Computed values

| Formula | System | Functional | Average distance between the defect C atom and 3 neighboring C atoms [Å] | F–Si bond length at the defect [Å] | Total spin moment m$_{spin}$ [μB] |
|---|---|---|---|---|---|
| 4H-CSi | antisite C on the Si sublattice complexed with F on the C site, 4H structure, net charge -1, Cs-symmetric geometry | r2SCAN | 1.614 | 1.613 | 0 |